r²SCAN gives Cd-doped GaP (F-43m, 7.7×10²⁰ cm⁻³, 3.12% of Ga sites substituted) (neutral dopants in a periodic supercell, undoped r2SCAN lattice parameters, without SOC) (remark: the same calculation in HSE06 missed its lab check) a calculated host band gap change from the same number of free holes alone (jellium countercharge, no dopant atoms) of 0.024 eV, a m*_opt (undoped host + jellium, same hole concentration) of 0.458 mₑ and an unscreened plasma energy of the undoped host at the same hole concentration with a jellium background of 1.52 eV. r²SCAN gives N-doped ZnSe (F-43m, 3.4×10²⁰ cm⁻³, 1.56% of Se sites substituted) (neutral dopants in a periodic supercell, undoped r2SCAN lattice parameters, without SOC) (remark: not checked against measurements) a ΔE_VBM (doped minus undoped, host cores aligned) of 0.015 eV, a spectral weight retained by the valence band edge of 97 %, a N character at the top of the valence band of 1.9 %, a conduction-band shift ΔE_c relative to the undoped crystal, aligned at the host cores of -0.060 eV, an unfolded spectral weight of the conduction band minimum of 97 % and an atom-projected weight of N at the conduction band edge E_C of 1.5 %. one-shot HSE06 on r2SCAN+rVV10 orbitals and geometries gives an unsupported (100) nanosheet comprising 6 cationic layers of c-HfO2 (Fm-3m) (adsorbate density 2 H2O/25 Å² on each face) (remark: not checked against measurements; the film left that phase as it relaxed, and what it became depends on the search; sensitive to the arrangement of H; the k-mesh can miss a band edge) an IE (higher-E_vac face) of 7.37 eV and a lower of the two faces' vacuum levels minus the valence band edge energy of 6.15 eV. PBEsol predicts that the band of the C-C stretch of CH2 bonded to C and Si (mixed with the C-C stretch of CH3 bonded to C; one mode per cell) at the reacting site after the step O-H* + Si(nPr)Cl3 → O-Si(nPr)Cl2* + HCl on amorphous SiO2 with a surface OH density of 4.1 nm⁻² (slab model with a cell area of 1.5 nm²) (remark: one small patch, and a learned potential made the glass; the product may have lower forms) has a bond length averaged over the stretching bonds of 1.531 Å.